Gd,Ta:HfO$_{2}$, orthorhombic Pbcn, 3.12% Gd + 3.12% Ta on cation sites, zero pressure, one Hf$_{30}$GdTaO$_{64}$ SQS / LDA (remark: not checked against measurements) / energy above the polar orthorhombic phase (Pca2_1) 118.7 meV per formula unit
monoclinic ZrO2 [P21/c], F on O's site, charge 0, spin 1/2, on the O site with 3 Zr at a mean 2.09 Å, about C1 symmetry / r2SCAN on HSE06 geometries / total net spin on fluorine atoms 0.01 electrons / total net spin on oxygen atoms 0.29 electrons / total net spin on zirconium atoms 0.70 electrons
4H-SiC, C$_{\mathrm{i}}$ defect, 4H polytype, charge -1, Cs symmetry, local vibrational mode: the 3rd highest of 4, mostly of atoms other than the defect's C / r2SCAN / harmonic isotopic shift Δν relative to ¹²C on ¹³C labeling of a single site 1.43 Å from the C of the defect -27.5 1/cm
a-InGaZnO (In:Ga:Zn = 1:1:2), O atom (neighbours Ga at 1.80 Å (which has 4 O), Ga at 2.06 Å (6 O), In at 2.11 Å (5 O); 3.51 Å from the defect) at an O vacancy (charge 0; the missing O was bonded to 1 In, 1 Ga and 2 Zn; nearest metals Zn at 1.6 Å, Zn at 1.7 Å, In at 2.1 Å, Ga at 2.9 Å and Ga at 3.7 Å) / r2SCAN ΔSCF (remark: not checked against measurements; a learned potential made the glass; includes a lasting rearrangement of the glass) / XPS chemical shift ΔE$_{b}$ of the O 1s level relative to its mean in the defect-free film -0.14 eV